1. the gas-phase reaction Zn(C2H5)F → ZnF + C2H5: a collision-limit estimate on CCSD(T)//PBE0-D3(BJ) with Lindemann falloff (remark: not checked against measurements) log10 of the upper-bound rate coefficient in s⁻¹ (300 °C, 100 Pa N<sub>2</sub> buffer gas) -10.0
2. gas-phase ligand exchange InCp + AlCl3 → InCl + AlCpCl2: r²SCAN-D4//ωB97X-D3(BJ) (remark: not checked against measurements) molar reaction enthalpy Δ<sub>r</sub>H at T = 298 K 26.1 kJ/mol
3. rutile-phase TiO<sub>2</sub> containing 2 Al in place of Ti and 1 vacant O site per 16 formula units, lowest arrangement found, (001) film clamped to the lattice of RuO2, space group Fmm2, the ideal rutile cell's axes a ≤ b, single domain at 0 K and fixed strain: r²SCAN+rVV10 with PBEsol's Born charges and ε∞ (remark: this method missed its lab check; the rutile cell can't hold a distortion that may lower it; functionals disagree over twofold along one direction; functionals disagree on whether it's polar; the cell is polar, so this may be a frozen ferroelectric's response; undoped rutile TiO2 comes out much too soft) directionally averaged static relative permittivity ε<sub>r</sub> 153, out-of-plane static κ 323, static relative permittivity along the a axis 67.3, total (electronic + ionic) dielectric constant along b 67.3, c-axis static dielectric constant 323
4. ZnMe2 adsorbed on amorphous SiO2 with 4.1 OH per nm², undissociated, 0.69 molecules/nm²: r²SCAN+rVV10 (remark: one small patch, and a learned potential made the glass; the surface is metastable, as it has a lower form) energy cost of deforming the surface to its adsorbed geometry 0.13 eV, adsorbate deformation energy 0.02 eV, adsorbate-slab interaction energy, excluding deformation energies -0.80 eV, nonlocal correlation contribution to the adsorption energy (dispersion) -0.35 eV